Calculations on C9H9NNaO7PS (P-1) with r²SCAN+rVV10 shifted to the HSE06 gap yield a n∞ of 1.76, an electronic part of the relative permittivity (εel) of 3.09, a refractive index n (λ = 589 nm) of 1.84, a Δn (long-wavelength limit) of 0.291, a birefringence Δn at 589 nm of 0.407 and an Abbe value of 7.9. With r²SCAN+rVV10 shifted to the HSE06 gap, we obtain for C10H10O7 (#2) a n∞ of 1.71, an electronic part of the relative permittivity (εel) of 2.93, a refractive index n (λ = 589 nm) of 1.75, a Δn (long-wavelength limit) of 0.371, a birefringence Δn at 589 nm of 0.413 and an Abbe value of 24. Calculations on Cs3Bi2F9 (P321) with r²SCAN shifted to the HSE06 gap + SOC yield a n∞ of 1.55, an electronic part of the relative permittivity (εel) of 2.41, a refractive index n (λ = 589 nm) of 1.57, a Δn (long-wavelength limit) of 0.016, a birefringence Δn at 589 nm of 0.019 and an Abbe value of 34. With r²SCAN+rVV10 shifted to the HSE06 gap, we obtain for C12H12N8NiO (#2) a n∞ of 1.67, an electronic part of the relative permittivity (εel) of 2.78, a refractive index n (λ = 589 nm) of 1.69, a Δn (long-wavelength limit) of 0.169, a birefringence Δn at 589 nm of 0.178 and an Abbe value of 41. With r²SCAN shifted to the HSE06 gap, we obtain for PrZn3P3 (#194) a n∞ of 3.43, an electronic part of the relative permittivity (εel) of 11.8, a refractive index n (λ = 589 nm) of 4.40, a Δn (long-wavelength limit) of 0.085, a birefringence Δn at 589 nm of 0.422 and an absorption threshold for vertical transitions at α = 1 μm⁻¹ of 1.80 eV. With r²SCAN+rVV10 shifted to the HSE06 gap, we obtain for Rb2Ba6Sb5HO (I4/mcm) a n∞ of 2.67, an electronic part of the relative permittivity (εel) of 7.14, a refractive index n (λ = 589 nm) of 3.23, a Δn (long-wavelength limit) of 0.231, a birefringence Δn at 589 nm of 0.450 and an absorption threshold for vertical transitions at α = 1 μm⁻¹ of 1.64 eV. Calculations on KAg2VCl6 (#146) with r²SCAN+U+rVV10 shifted to the HSE06 gap yield a n∞ of 1.87, an electronic part of the relative permittivity (εel) of 3.51, a refractive index n (λ = 589 nm) of 1.95, a Δn (long-wavelength limit) of 0.036, a birefringence Δn at 589 nm of 0.068 and an absorption threshold for vertical transitions at α = 1 μm⁻¹ of 2.40 eV. Calculations on BaSrPtO3 (C2/m) with r²SCAN shifted to the HSE06 gap yield a n∞ of 2.27, an electronic part of the relative permittivity (εel) of 5.13, a refractive index n (λ = 589 nm) of 2.41, a Δn (long-wavelength limit) of 0.182, a birefringence Δn at 589 nm of 0.266 and an absorption threshold for vertical transitions at α = 1 μm⁻¹ of 2.71 eV. Calculations on (NH4)3Zr2(SO4)F9·2H2O (#12) with r²SCAN+rVV10 shifted to the HSE06 gap yield a n∞ of 1.55, an electronic part of the relative permittivity (εel) of 2.39, a refractive index n (λ = 589 nm) of 1.56, a Δn (long-wavelength limit) of 0.024, a birefringence Δn at 589 nm of 0.025 and an Abbe value of 80. Calculations on C9H12N2O3 (#2) with r²SCAN+rVV10 shifted to the HSE06 gap yield a n∞ of 1.71, an electronic part of the relative permittivity (εel) of 2.93, a refractive index n (λ = 589 nm) of 1.75, a Δn (long-wavelength limit) of 0.243, a birefringence Δn at 589 nm of 0.290 and an Abbe value of 25. With r²SCAN shifted to the HSE06 gap, we obtain for RbLiGd2S4 (#63) a n∞ of 2.24, an electronic part of the relative permittivity (εel) of 5.01, a refractive index n (λ = 589 nm) of 2.36, a Δn (long-wavelength limit) of 0.051, a birefringence Δn at 589 nm of 0.068 and an Abbe value of 13. Calculations on scandium(III) sulfide (#12) with r²SCAN shifted to the HSE06 gap yield a n∞ of 2.61, an electronic part of the relative permittivity (εel) of 6.84, a refractive index n (λ = 589 nm) of 2.87, a Δn (long-wavelength limit) of 0.045, a birefringence Δn at 589 nm of 0.051 and an absorption threshold for vertical transitions at α = 1 μm⁻¹ of 2.89 eV.